- BiNbO6Sn2 (P4/mmm): SCAN (remark: doubtful: it includes the strain energy of another functional's geometry) ΔHf -1.36 eV per atom
- La4O12Si2Zr (R-3), (0001) biaxial strain, ε∥ = -2.4%, ε⊥ = 0: HSE06@PBE calculated minimum direct band gap 6.162 eV
- IrTaTe4 (Pmn2_1), +2% (001) biaxial strain: MACE-MPA-0+D3(BJ) (machine-learned potential) strain energy 8.614 meV/atom, avg. in-plane stress (+ = tension) 2.630 GPa
- HfN3NbZr (P3m1), [0001] axis strained uniaxially by +1.5%: GGA-PBEsol a-axis length 3.146 Å, unit-cell parameter c 7.879 Å, mass density 9.953 g/cm³, avg. NN distance rNN 2.224 Å, minimum first-shell distance around N 2.211 Å, maximum first-shell bond length around nitrogen 2.293 Å
- Al2C3Ti5 (R-3m): GGA-PBEsol electronic density of states near the Fermi level (within about 0.2 eV) 0.301 states/eV per atom
- AsIn4PSb2 (R3m): GGA-PBEsol a-axis length 4.420 Å, unit-cell parameter c 43.46 Å, mass density 5.479 g/cm³, avg. NN distance rNN 2.653 Å, minimum first-shell distance around In 2.548 Å, maximum first-shell bond length around indium 2.824 Å
- wurtzite InN (P6_3mc), +1% (0001) biaxial strain: GGA-PBEsol lowest zone-centre optic mode frequency (negative when imaginary) 85.87 cm⁻¹
- HgIPZn (Pmm2), +2% (001) biaxial strain: HSE06@PBE calculated minimum direct band gap 2.069 eV
- C2HfTa (P-6m2): GGA-PBE ΔHf -0.62 eV per atom
- Co3Cu3Ni4 (P3m1), -1% (0001) biaxial strain: GGA-PBEsol net magnetization 0.68 Bohr magnetons per atom
- Ti6NbN7 (R-3m), -2.25% uniaxial strain along [0001], other dimensions held: GGA-PBE electronic density of states near the Fermi level (within about 0.4 eV) 0.418 states/eV per atom, strain energy 7.763 meV/atom, uniaxial stress σ (positive in tension) -11.32 GPa
- CdS2Sn (R3m), [1-100] axis strained uniaxially by +0.75%: PET-OMAD-S+D3(BJ) (machine-learned potential) volume 24.8 Å³/atom
- GeSi3 (P-4m2), +2.4% (100) biaxial strain: GFN1-xTB (tight binding) strain energy 12.52 meV/atom, avg. in-plane stress (+ = tension) 3.568 GPa
- Zr3VCN3 (Amm2): MACE-MPA-0 (machine-learned potential) (remark: without LO-TO splitting) highest Γ-point phonon frequency 551 cm⁻¹
- CoNi3Pt2 (Cm), +2.4% (100) biaxial strain: GGA-PBEsol electronic density of states near the Fermi level (within about 0.2 eV) 1.349 states/eV per atom, spin polarization around the Fermi energy -68.35 %, maximum local spin moment 1.885 μB, strain energy 12.02 meV/atom, avg. in-plane stress (+ = tension) 6.040 GPa
- Cl3Cr, 2D slab, biaxially strained in plane by +3%: LDA (VWN) maximum local spin moment 2.728 μB